Formula & Case & Functional & Remark & Result \\
\hline
a-SiO$_{2}$ with 4.1 F atoms/nm² & etch step (*O)SiF3 + NF3(g) → *ONF2 + SiF4(g) (NF3 breaking the last Si-O back bond; once the site has reacted with 1 HF), surface Si with pre-reaction bonds to F of 1.56, 1.57 and 1.57 Å and to O of 1.61 Å, of which the 1.61 Å one breaks, lateral cell area 1.45 nm² & HSE06-D3(BJ)//r²SCAN+rVV10 with a CCSD(T) cluster correction & not checked against measurements; one patch of a glass that a learned potential made; one site of one small amorphous model; the surface is metastable, as it has a lower form & energy change on adsorption of the intact reactant (negative if bound) -0.12 eV; reaction energy ΔE$_{r}$ (free reactants → free products) -0.17 eV; ΔE (separated reactants → adsorbed products) -0.46 eV \\
bare GaP(110) & etch step CF4(g) → CF3 (near the surface, with no covalent bond to it) + F (on 1 Ga) (CF4 breaking its C-F bond), 1.25 nm² cell & RPBE//r²SCAN+rVV10 & not checked against measurements & energy of adsorption before the reaction step (negative if bound) 0.17 eV; reaction energy of the same dissociation from separated reactants to the lowest-energy product found (bonding may differ from the equation) -0.03 eV \\
Si(100)-(2×1), with one Cl on each dimer atom & etch step (*Si)SiCl3 + Br(g) → *Si• + SiBrCl3(g) (Br• breaking the last Si-Si back bond; once the site has reacted with 2 Cl2), 1.18 nm² cell & RPBE//r²SCAN+rVV10 & not checked against measurements; includes the strain of a crowded layer; without the halogen atom's spin-orbit coupling & energy of adsorption before the reaction step (negative if bound) -0.03 eV; reaction energy ΔE = E(separated products) − E(separated reactants) -5.30 eV \\
(0001) surface of β-Si$_{3}$N$_{4}$ covered with NH$_{2}$ (6.0 nm⁻²) and NH (6.0 nm⁻²) & reaction Ga-N-H* + BCl3 → Ga-N-BCl2* + HCl (next cycle's ligand exchange; following N-H* + GaMe3 → N-GaMe2* + CH4 and then N-GaMe2* + NH3 → N-GaMe(NH2)* + CH4 and then N-GaMe(NH2)* + NH3 → N-Ga(NH2)2* + CH4; the grafted Ga is bonded to one N and one NH2 of the surface), in-plane supercell area of 1.50 nm² & RPBE//r²SCAN+rVV10 & not checked against measurements & energy change on reactant adsorption (adsorbed minus separated) -1.27 eV; reaction energy after byproduct desorption, relative to the separated reactants -0.46 eV; energy of reaction ΔE$_{r}$ at the most favourable site studied (reactants and products both separated) -0.65 eV; energy of the adsorbed products relative to the separated reactants, prior to desorption -0.42 eV; volatile by-product desorption energy -0.04 eV \\
hydroxylated monoclinic ZrO$_{2}$(001), with 7.5 bridging OH per nm² & reaction O-H* + WF6 → O-WF5* + HF (first ligand exchange), in-plane supercell area of 1.07 nm² & HSE06-D3(BJ)//r²SCAN+rVV10 & not checked against measurements & energy change on reactant adsorption (adsorbed minus separated) -1.54 eV; reaction energy after byproduct desorption, relative to the separated reactants -1.43 eV; energy of the adsorbed products relative to the separated reactants, prior to desorption -2.07 eV; volatile by-product desorption energy 0.64 eV \\
amorphous Al$_{2}$O$_{3}$ with an OH coverage of 7.2 nm⁻² & etch step *Al + *OH + HF(g) → *Al-F + H2O(g) (HF turning OH into H2O), surface area of 1.11 nm² per cell & rev-vdW-DF2//r²SCAN+rVV10 & not checked against measurements; one patch of a glass that a learned potential made; other bonds change too; the surface is metastable, as it has a lower form & energy of adsorption before the reaction step (negative if bound) -0.90 eV; reaction energy ΔE = E(separated products) − E(separated reactants) 0.19 eV; ΔE$_{rxn}$ (separated reactants → adsorbed products, before desorption) -0.61 eV \\
H-covered AlN(0001) with a 2×2 N-adatom reconstruction & reaction GaCl3(g) + H* → GaCl2* + HCl(g) (exchange with a surface group; the molecule's Cl atom bonds to the surface group's H atom, and the rest of the molecule stays on the surface) at a surface N adatom, A = 1.00 nm² per surface cell & ωB97M-V//r²SCAN+rVV10 & not checked against measurements & energy of adsorption before reaction, with negative values for bound states -1.88 eV; net reaction energy including product desorption, from separated reactants to separated products 0.22 eV \\
bixbyite In$_{2}$O$_{3}$(111) with a bridging hydroxyl coverage of 3.4 OH/nm² & reaction OH* + phenol → OPh* + H2O (surface group's replacement), A = 1.78 nm² per surface cell & r²SCAN+rVV10 & not checked against measurements & energy of adsorption before reaction, with negative values for bound states -1.58 eV; energy of reaction from isolated reactants to isolated products, at the best site identified -0.78 eV \\
LaCl$_{3}$(10$\bar{1}$0) surface & ligand transfer Cl* + Hacac → acac* + HCl, which hands acac to a top La atom (originally bonded to 8 Cl), surface area of 1.96 nm² per cell & HSE06-D3(BJ)//r²SCAN+rVV10 & not checked against measurements & energy of adsorption before the reaction step (negative if bound) -1.35 eV; reaction energy ΔE = E(separated products) − E(separated reactants) -0.26 eV; ΔE$_{rxn}$ (separated reactants → adsorbed products, before desorption) -0.56 eV; ΔE$_{des}$ of the gaseous product 0.30 eV \\
OH- and H-covered GaAs(110), each outermost Ga bearing one OH and each outermost As one H & reaction O-H* + Si2Cl6 → O-Si(SiCl3)Cl2* + HCl (first ligand exchange; SiCl3 = trichlorosilyl), A = 1.35 nm² per surface cell & r²SCAN+rVV10 & not checked against measurements & energy of adsorption before reaction, with negative values for bound states -0.85 eV; net reaction energy including product desorption, from separated reactants to separated products -0.87 eV; ΔE$_{rxn}$ from the separated reactants to the adsorbed products, prior to desorption -1.09 eV; energy of desorption of the gaseous product 0.22 eV \\
bare Cu2O(111) & etch step *Cu + *OH + HCl(g) → *Cu-Cl + H2O(g) (HCl turning OH into H2O; once the site has reacted with 1 HCl), 1.24 nm² cell & RPBE//r²SCAN+rVV10 & not checked against measurements; other bonds change too; the surface is metastable, as it has a lower form & energy change on adsorption of the intact reactant (negative if bound) 0.01 eV; reaction energy ΔE$_{r}$ (free reactants → free products) -0.99 eV; energy of reaction for the most favourable site examined, with reactants and products at infinite separation -0.98 eV; ΔE (separated reactants → adsorbed products) -0.84 eV; desorption energy E$_{des}$ of the volatile product -0.15 eV \\
clean InN(10-10) & reaction N2H4(g) → N2H3* + H* (dissociative adsorption; N2H3 goes to the In atom and H to the N atom) at two bonded surface atoms (bare In and bare N), 1.61 nm² cell & rev-vdW-DF2//r²SCAN+rVV10 & not checked against measurements & energy of adsorption before reaction, with negative values for bound states -1.74 eV; energy change on going from the separated reactants to the product -2.54 eV \\